- a shorted capacitor of wurtzite Al0.67Sc0.33N (0001) between Al(111) electrodes, 8 cation planes thick, ordered alloy with zigzag chains of the rarer cation, fcc Al strained to fit the film, abrupt single-domain model, with 1/3 N removed for each outermost cation at its top interface, polarized toward the top interface: PBEsol with a finer k-mesh on r2SCAN+rVV10 geometries (remark: not checked against measurements; an electrode reconstructed; an electrode reconstructed in the reference capacitor; includes any change in the interface's reconstruction) energy change from the stoichiometric interface (relative to N2 at 0 K, uncorrected) 3.67 eV per N removed
- wurtzite Al0.67Sc0.33N(0001) capacitor with short-circuited Pt(111) electrodes, 8 cation planes thick, ordered alloy with zigzag chains of the rarer cation, fcc Pt strained to fit the film, abrupt single-domain model, with 1/3 N removed for each outermost cation at its top interface, polarized toward the top interface: PBEsol on r2SCAN+rVV10 geometries (remark: not checked against measurements; includes any change in the interface's reconstruction) energy change from the stoichiometric interface (relative to N2 at 0 K, uncorrected) 1.93 eV per N removed